Simulation summary

Task: estimate the r2SCAN molecular dynamics result for the recoil ejection of HfF from the surface of hydroxylated m-HfO2 (-111) with 2.3/nm² terminal OH and 2.3/nm² bridging OH, subsequently modified by replacing OH with F (3.1/nm²) (outward-normal kick to the whole HfF group incl. shared ligands, 6 Hf-O and 1 F-Hf bonds to the surface, Hf 2.01 Å below the highest atom, 1.31 nm² cell, 0 K, one trajectory, 20.18 eV recoil) (remark: may be off, as the trajectory didn't conserve energy well).
Answer: emission angle θ with respect to the surface normal as the HfFO(OH) comes clear 55 degrees, lateral kinetic energy of HfFO(OH) as it clears the surface 1.14 eV, internal (rotational + vibrational) kinetic energy of the ejected HfFO(OH) as it comes clear 2.00 eV, total kinetic energy of the slab atoms at the moment the HfFO(OH) comes clear 3.79 eV and largest substrate-atom displacement u_max at the instant the emitted HfFO(OH) gets clear 0.88 angstrom

Q: What does HSE06 ΔSCF on r2SCAN+rVV10 geometries give for a W atom (in F5W; bonded to 5 F, and to O of the surface) of the adsorbed product of the step O-H* + WF6 → O-WF5* + HF on hydroxylated β-Ga2O3(010) surface with 5.8 terminal and 5.8 bridging OH groups per nm² (adsorbate coverage of 0.73 per nm²) (remark: not checked against measurements; the product may have lower forms; less sure, as electrons probably drifted into a level that the hole pulls down; less sure for a transition metal in a compound)?
A: The W 4f7/2 binding energy shift relative to W bonded to 6 F in gas-phase WF6 is -3.36 eV.

Q: What does r2SCAN+rVV10 give for one Pb atom on a free-standing 1H-MoSe2 sheet with an O impurity on one Se site of the upper surface (at the site where it settles coming from above, 81 atoms per repeat unit of the sheet)?
A: The highest occupied level relative to vacuum on the atom side is -4.20 eV and the E_LUMO − E_vac (atom side) is -3.92 eV.

Q: What does PBEsol give for Ca-W co-doped m-HfO2 (P21/c), 6.25 cat% Ca and 6.25 cat% W (stress-free, Hf28Ca2W2O64 SQS supercell, one configuration) (remark: not checked against measurements)?
A: The one third of the trace of the optical dielectric tensor is 5.08.

Q: What does r2SCAN+rVV10 give for a ferroelectric Pca2_1 Hf0.5Zr0.5O2(001) film sandwiched between N-terminated TiN(111) electrodes under short-circuit conditions (8 cation planes thick, ordered alloy, rock-salt TiN strained to fit the film, abrupt single-domain model, polarization counted from cubic fluorite, with 1/2 O added and 1/2 H added for each outermost cation at its top interface, polarized toward the top interface, planes counted from the interface that the polarization points away from) (remark: not checked against measurements; an electrode reconstructed)?
A: The N(EF) in cation plane 7 is 3.9e-05 per eV per cation and the N(EF) in cation plane 8 is 0.00067 per eV per cation.

Q: What does r2SCAN give for an In atom (bonded to 6 O; 3.93 Å from the defect) at an O vacancy holding two H (charge 0; as two H on metals; the missing O was bonded to 2 In and 2 Zn; nearest metals Zn at 2.1 Å, In at 2.3 Å, In at 2.5 Å, In at 3.0 Å and Zn at 3.3 Å) in amorphous In-Zn oxide (In:Zn = 2:1) (remark: such values missed their lab check, which had only other elements; a learned potential made the glass; includes a lasting rearrangement of the glass)?
A: The QCC C_Q for In-115 is 136 MHz and the asymmetry parameter η of the electric field gradient tensor is 0.84.

Task: estimate the r2SCAN result for Mg on Al's site at the perfect basal screw dislocation in AlN (space group P63mc) (Burgers vector 1/3⟨11-20⟩, line along ⟨11-20⟩, core structure: shuffle set, in the middle of a six-membered ring, one defect per 12.4 Å of line).
Answer: dNN(Mg) at the dislocation core, q = -1 2.06 angstrom, Loewdin partial charge of the magnesium atom at the dislocation core, for overall defect charge -1 1.66 e, separation between the most favourable binding site and the centre of the dislocation core in charge state -1 1.3 angstrom and excess Voronoi cell volume in the defect-free core at its preferred segregation site (charge state -1) 3.4 %

Task: estimate the r2SCAN result for an O atom (bonded to 4 Zn; 3.53 Å from the defect) at an O vacancy (charge +2; the missing O was bonded to 4 Zn; nearest metals Zn at 1.9 Å, Zn at 2.0 Å, Zn at 2.2 Å, Zn at 2.5 Å and Zn at 3.4 Å) in a-In–Ga–Zn–O with cation ratio In:Ga:Zn = 1:1:4 (remark: such values missed their lab check; a learned potential made the glass; includes a lasting rearrangement of the glass).
Answer: ¹⁷O quadrupole coupling C_Q (eQV_zz/h) 2.60 MHz and asymmetry parameter η of the electric field gradient tensor 0.28

Task: estimate the HSE06 result for Sc_Sn in rutile stannic oxide (charge 0, spin 1/2, about Cs symmetry, nucleus: O with 2 Sn at 2.03 to 2.05 Å and 1 Sc at 2.09 Å, 2.95 Å from the atom with the most spin, mean of 2 alike).
Answer: smallest-magnitude principal value of the ¹⁷O hyperfine tensor 0.34 MHz, principal component of A(¹⁷O) with the second-largest magnitude 0.45 MHz, oxygen-17 hyperfine interaction tensor eigenvalue farthest from zero -12.3 MHz and core spin-polarisation contribution to A_iso(¹⁷O) 3.37 MHz

Task: estimate the RPBE ΔSCF on r2SCAN+rVV10 geometries result for an N atom (bonded to 2 C and Zr, and to Ti of the surface; N-C 1.46 Å, N-Zr 2.20 Å, N-surface Ti 2.27 Å) of intact adsorbed ZrCp(NMe2)3 on bare (100) face of TiN (adsorbate coverage of 0.86 per nm²) (remark: not checked against measurements).
Answer: core-level N 1s binding-energy shift (relative to N bonded to 2 C and Zr in gaseous ZrCp(NMe2)3, a mean over 3 such atoms, after adding the adsorbate-free surface's work function) -0.87 eV

Task: estimate the PBEsol result for the band of the antisymmetric C-H stretch of CH2 bonded to C and Si (mixed with the antisymmetric C-H stretch of CH3 bonded to C; one mode per cell) at the reacting site after the step O-H* + Si(nPr)Cl3 → O-Si(nPr)Cl2* + HCl on hydroxylated α-Al2O3(0001) surface with 15.3 bridging OH groups per nm² (cell covering 1.4 square nanometres) (remark: not checked against measurements; the product may have lower forms).
Answer: per-cell infrared absorption intensity for light polarized normal to the surface 1.6 km/mol

Q: What does HSE06 ΔSCF on r2SCAN geometries give for a Zn atom (neighbours O at 1.92, 1.96, 2.05 and 2.13 Å; nearest metal Zn at 2.59 Å; 3.98 Å from the defect) at interstitial H (charge +1; as a hydroxyl; nearest metals Zn at 2.3 Å, Zn at 2.4 Å, Ga at 2.5 Å, Zn at 2.6 Å and Ga at 2.7 Å) in amorphous In-Ga-Zn oxide (In:Ga:Zn = 1:3:6) (remark: not checked against measurements; a learned potential made the glass; without the cell's charged background, about 0.2 eV higher per unit of positive charge)?
A: The Zn 2p core-level shift (CLS) from the mean Zn binding energy in the pristine film is 0.36 eV.

Task: estimate the r2SCAN result for an O atom (bonded to 3 Ga; 1.78 Å from the defect) at an O vacancy (charge +2; the missing O was bonded to 3 Ga; nearest metals Ga at 1.9 Å, Ga at 2.1 Å, Ga at 2.4 Å, Ga at 3.3 Å and Ga at 3.3 Å) in a-In–Ga–Zn–O with cation ratio In:Ga:Zn = 1:3:2 (remark: not checked against measurements; a learned potential made the glass; includes a lasting rearrangement of the glass; without the cell's charged background, about 0.2 eV higher per unit of positive charge; with the core hole its sign may differ).
Answer: O 1s binding energy shift in the initial-state approximation, relative to the O mean in the pristine film 0.78 eV and initial-state ΔBE(O 1s) vs. the same atom without the defect 0.20 eV

Task: estimate the ωB97M-V/SMD//B3LYP-D4 result for TS2 of aqueous HF2⁻ etching of the Si-C bond in Si(OH)3-CH3, a low-k organosilicate glass cluster (1 further explicit water, etchant at 1 mol/L, associative path; at this point: Si-C breaks and H transfer).
Answer: Wiberg bond order between the central Si and the leaving C 0.36, IAO charge on the central Si atom 1.88 e and charge of the departing C atom in the intrinsic atomic orbital basis -0.95 e

Task: estimate the HSE06 result for the (Vac_O + H_i) complex in HfZrO4 (HZO) (space group Pc, monoclinic) (O site, CN = 2 Hf + 2 Zr, ⟨d⟩ = 2.19 Å, M = 0 μB (q = -1) and 1 μB (q = -2), metastable geometry for q = -2) (remark: the host also self-traps holes; such energies were too low in their lab check).
Answer: vertical emission energy for radiative hole capture at charge state -2 4.48 eV

Q: What does RPBE on rescaled r2SCAN geometries give for cleavage along the (001) plane of IrSi (iridium monosilicide) (space group Pnma, orthorhombic) (MnP prototype, lattice parameters b < a < c, cut across a 0.79 Å interplanar gap, each side ending in Si) (remark: not checked against measurements; may be of another magnetic state)?
A: The relaxed cleavage energy (sum over both faces, 1×1 cell) is 3.96 J m-2, the unrelaxed work of separation (both surfaces combined) is 4.34 J m-2 and the maximum traction under rigid separation (estimated at the r2SCAN peak-traction opening) is 31.8 GPa.

Q: What does LAK with a full core hole on r2SCAN geometries give for an O atom (neighbours Zn at 2.00 Å (which has 4 O), Zn at 2.00 Å (3 O), Zn at 2.14 Å (4 O), In at 2.22 Å (6 O); 3.25 Å from the defect) at an O vacancy (charge 0; the missing O was bonded to 4 Zn; nearest metals Zn at 1.6 Å, Zn at 1.8 Å, Zn at 1.8 Å, Zn at 2.2 Å and Zn at 2.7 Å) in amorphous In-Zn oxide (In:Zn = 1:5) (1 eV broadening, energy scale calibrated to ZnO's measured peak) (remark: such values missed their lab check; a learned potential made the glass; it may ionize in a larger cell)?
A: The oxygen K-edge XAS onset (0.25 Mb cross-section threshold) is 531.38 eV, the center of gravity of the O K-edge absorption from 528 to 548 eV is 538.36 eV, the O K-edge XAS peak position (1st of 3 peaks) is 533.9 eV, the O K-edge absorption peak energy (2nd of 3 peaks) is 537.2 eV and the E_peak (O K-edge absorption, peak 3 of 3) is 541.9 eV.

Task: estimate the rev-vdW-DF2//r2SCAN+rVV10 result for XeF2 adsorbate on a clean MgO(100) substrate (coverage 0.71 per nm², reacted: split into Xe (unbound) and 2 × F (on Mg), 2 Xe-F bonds opened) (remark: not checked against measurements; other products may be lower).
Answer: reactive adsorption energy relative to the gas-phase molecule (negative = exothermic) -0.90 eV

Task: estimate the r2SCAN+rVV10 on rescaled rev-vdW-DF2 geometries result for inward diffusion of N at the Mo/Si-terminated tetragonal MoSi2(110) surface (initial state: most stable subsurface site down to 2.15 Å, final state: most stable site 2.15–4.3 Å deep, moving atom: the most weakly adsorbed of 3 N per cell (5.6 nm⁻²), others remain adsorbed) (remark: not checked against measurements; metastable, as a structure with another adatom moved lies lower; not the effective barrier, as the route passes a lower minimum that would trap the atom).
Answer: energy of the saddle point relative to the starting site, without zero-point energy 2.44 eV

Task: estimate the r2SCAN+rVV10 result for the reaction Y-O + NH3 → Y-NH2 + H-O of one molecule with one Y-O bond in amorphous Y2O3 (at one 2.44 Å bond picked as typical, with the attacked Y bonded to 6 O, and the leaving O to 4 Y at angles of 100°, 106° and 142° to the bond, with the molecule beside it, before it reacts) (remark: a learned potential made the glass; other bonds change too).
Answer: distance between the attacked Y and the leaving O 2.38 angstrom, d(Y–N) between the attacked atom and the N from the molecule 3.06 angstrom, separation of the migrating hydrogen from the molecule-derived nitrogen 1.04 angstrom and O···H distance (leaving atom to transferred atom) 4.14 angstrom

Task: estimate the HSE06 result for a V_O defect in the vicinity of the interface between a-Al2O3 and the (11-20) surface of ZnO (interface 2, depth 4.2 Å into a-Al2O3, 3 aluminum neighbors) (remark: one site in one model; not converged with the cell's size; a lower structure may be missing; this method missed its lab check).
Answer: effective correlation energy U (negative for negative-U behavior), charge state +1 -2.66 eV

Task: estimate the harmonic transition-state theory on RPBE//rev-vdW-DF2 result for the ligand-dissociation step Rh(cyclo[CCHCHCHCH])(C2H4)2* ⟶ Rh(C2H4)2* + cyclo[CCHCHCHCH]* at the Rh(100) surface (remark: the saddle has no imaginary mode on a rigid slab).
Answer: log10 of the backward rate constant in site⁻¹ s⁻¹ at 300 °C and unit coverages 8.6

Q: What does PBEsol ΔSCF on HSE06 geometries give for an O atom (bonded to 1 H at 0.97 Å, 1 Ga at 1.95 Å, 1 Hf at 2.25 Å and 1 In at 2.29 Å; bonded to the added H; 2.0 Å into the amorphous InGa3Zn2O8 from the interface) at a Ga vacancy with added 3 H (charge 0; 2.5 Å into the amorphous InGa3Zn2O8 from the interface) in a stack of amorphous HfO2 on amorphous InGa3Zn2O8 (remark: atoms' shifts narrowly missed their lab check; one small model of the interface)?
A: The O 1s CLS vs. the same atom with the defect absent is 1.02 eV, the initial-state part of the defect-induced O 1s BE shift (same atom, with vs. without the defect) is 0.39 eV and the final-state component of the O 1s CLS vs. the same atom in the defect-free cell is 0.63 eV.

Task: estimate the RPBE//rev-vdW-DF2 result for the reaction Cu(hfac)2(g) + [AlCl3]2(g) + 21/2 H2(g) → CuAl(s) + Al(hfac)Cl2(g) + CH3CCH(g) + C2H4(g) + 4 HCl(g) + 2 H2O(g) + 6 HF(g) (hfac: hexafluoroacetylacetonate) (remark: this method missed its lab check, putting depositions too far uphill).
Answer: reaction energy (electronic) -2.28 eV, Gibbs free energy of reaction at 200 °C and 1 bar partial pressure of each gas -4.13 eV, Gibbs free energy of reaction at 300 °C and 1 bar partial pressure of each gas -4.74 eV and Gibbs free energy of reaction at 400 °C and 1 bar partial pressure of each gas -5.32 eV